Calculated properties

## ordered W0.5Mo0.5Ge (No. 187), (11-20) slab, t_film = 6.3 Å
DFT (r2SCAN) results
work function: 4.45 eV

## Cd2SnSeS3 (No. 1)
hybrid DFT (HSE06) results
mean distance from S to its 3 nearest neighbours: 2.510 Å

## HfFeAl5 (No. 123), Co_Fe center, substitution level 1/4
MACE-MPA-0 (machine-learned potential) results
substitution energy: -0.40 eV

## Cs2AuCdO (No. 2), neutral V_Cs center (3-fold site), 30-atom simulation cell
HSEsol results
density of states within about 0.4 eV of the Fermi level: 0.120 states/eV per atom